DFT results

[MACE-MPA-0 (machine-learned potential)] ThCr2Si2-type BaRu2As2 (I4/mmm): volume = 22.0 Å³ per atom
[SevenNet-0 (machine-learned potential)] Cr2MnAs3 (P-3m1): lowest optical phonon at the zone centre (negative if imaginary) = 52.71 cm⁻¹
[HSE06@PBE] Mg5ZnO6 (P31m), pressurized to 5 GPa: calculated smallest direct gap = 4.827 eV
[PBE+D3(BJ)] Rb2Na2Se3S3 (Cm): calculated band gap = 0.35 eV
[revPBE] Ru2Rh (C2/c): volume = 14.0 Å³ per atom
[PBEsol] WMo (R-3m), pressurized to 12 GPa: lattice constant a = 2.924 Å, lattice constant c = 12.37 Å, density = 15.21 g/cm³, mean distance to the nearest neighbour = 2.665 Å, shortest distance from W to its first shell of neighbours = 2.665 Å, longest distance from W to its first shell of neighbours = 2.924 Å
[PBE+D3(BJ)] LaOCl (P4/nmm): electron effective mass = 0.76 electron masses
[SevenNet-l3i5 (machine-learned potential)] GeSi5N8 (Pm): formation energy = -0.95 eV per atom
[LAK] Hf4AuAgAl6 (C2/m) (remark: doubtful: the average over energy may be far from the value at the Fermi level itself, and can even change the other way): density of states within about 0.4 eV of the Fermi level = 0.576 states/eV per atom
[PBEsol] Hg2Mg4Se3Te3 (P3m1) (remark: without LO-TO splitting): highest zone-center phonon = 305 cm⁻¹
[PBEsol] GdNi5 (P6/mmm): lattice constant a = 4.825 Å, lattice constant c = 3.901 Å, density = 9.517 g/cm³, mean distance to the nearest neighbour = 2.461 Å, shortest distance from Ni to its first shell of neighbours = 2.397 Å, longest distance from Ni to its first shell of neighbours = 2.413 Å; vs expt.: a = 4.909, c = 3.965 Å (D2d), density = 9.07 g/cm³ (CaCu5 type, X-ray density from lattice constants)
[HSE06@PBE] Cd2SeTe (R3m), +2% biaxial strain in the (0001) plane: calculated band gap = 0.79 eV
[HSE06] ScGaAl2N4 (P-42m), pressurized to 5 GPa: calculated smallest direct gap = 4.845 eV
[LDA] HfTa (P4/mmm): volume = 19.0 Å³ per atom
[r2SCAN] SnNbH4 (R-3m): density of states within about 0.2 eV of the Fermi level = 0.401 states/eV per atom
[PET-OMat-S (machine-learned potential)] Al4PSb3 (Cmmm) (remark: doubtful: it relaxed to a cell whose proportions differ from the given one's by over 8%): formation energy = 0.17 eV per atom
[PBEsol] delafossite PdCoO2 (R-3m): formation energy = -0.94 eV per atom
[LDA] MnNi2Sb (P42/mmc) (remark: not the ground state): density of states within about 0.4 eV of the Fermi level = 0.691 states/eV per atom, spin polarisation near the Fermi level = -10.73 %, largest spin moment on one atom = 3.395 μB, energy relative to the Fm-3m order = 177.3 meV/atom
[PBE+D3(BJ)] SbOF (Pna21): lowest optical phonon at the zone centre (negative if imaginary) = 48.79 cm⁻¹, mean electronic relative permittivity = 3.809, long-wavelength refractive index (mean over directions) = 1.952
[HSE06] InGaBP3 (P3m1): calculated smallest direct gap = 0.884 eV
[PET-OMat-S (machine-learned potential)] Pd3Ni3GeSi2 (P-6): volume = 13.1 Å³ per atom
[PBE] CoNiTe2 (P-3m1): calculated band gap = 0.00 eV
[PBEsol] arsenopyrite (FeAsS): shortest distance from S to its first shell of neighbours = 2.159 Å, longest distance from S to its first shell of neighbours = 2.390 Å
[PBEsol] RbFe2O6 (Fd-3m): formation energy = -1.10 eV per atom